formula, space group, case, theory, "average lattice thermal conductivity at 300 K for a grain size of 20 nm (BTE, machine-learning potential) [W m-1 K-1]"
TmCuTe2, P3m1, "temperature: 300, grain: 20", "Boltzmann equation in PET-OMat, on a structure that the potential relaxed and DFT didn't", 0.86